diamond cubic Si (space group Fd-3m), B on Si's site next to Sb on Si's site, in its lowest form at each charge by DD-r2SCAN => P_min (q = 0), lowest principal value of the elastic dipole tensor Pij (P > 0 for expansion) -4.0 eV, intermediate eigenvalue of the elastic dipole tensor in charge state 0 (positive for lattice expansion) -4.0 eV, P1 in the 0 charge state (elastic dipole principal values ordered P1 ≥ P2 ≥ P3, positive for dilatation of the crystal) -2.5 eV
low-density amorphous InGaZnO4 (4.75 g/cm³), In atom (bonded to 5 O; to 6 O without the defect; 3.03 Å from the defect) at an O vacancy (charge +2; the missing O was bonded to 3 In and 1 Ga; nearest metals In at 2.4 Å, In at 2.6 Å, Ga at 2.7 Å, In at 3.0 Å and Zn at 3.6 Å) by LAK on r2SCAN geometries (remark: such values missed their lab check, which had only other elements; a learned potential made the glass; the structure isn't a minimum in HSE06; includes a lasting rearrangement of the glass) => ¹¹⁵In NMR quadrupolar coupling parameter C_Q 366 MHz
hexagonal pentatitanium trisilicide (space group P63/mcm, hexagonal), Mo(i) diffusion by optB86b-vdW on r2SCAN geometries (remark: not checked against measurements; a lower, disordered structure isn't counted; a lower path may be missing) => migration energy along [001] 0.52 eV, formation energy of the highest transition state for Mo migration, referenced to bulk Mo 2.96 eV, activation energy for migration as a true interstitial, with no stop on a host atom's site 0.36 eV
amorphous oxide with a metal composition of In:Ga:Zn = 1:3:2, Ga atom (bonded to 5 O; 3.68 Å from the defect) at an O vacancy holding one H (charge -1; as H on metal; the missing O was bonded to 1 Ga and 3 Zn; nearest metals Ga at 1.6 Å, Zn at 1.6 Å, Ga at 2.0 Å, Ga at 3.2 Å and Ga at 3.3 Å) by DFT-r2SCAN (remark: not checked against measurements; a learned potential made the glass; it may ionize in a larger cell; metals trap two of the electrons, and in HSE06 such forms are almost never as stable as charge +1; without the cell's charged background, about 0.2 eV higher per unit of positive charge; with the core hole its sign may differ) => initial-state ΔBE(Ga 1s) vs. the Ga mean in the defect-free film -0.24 eV, initial-state ΔBE(Ga 1s) vs. the same atom without the defect -0.16 eV